HSE06 predicts that Ti₆IrPd [Pm-3, No. 200] has a near-Fermi-level density of states (DOS, window half-width ≈ 0.4 eV) of 0.956 states/eV per atom.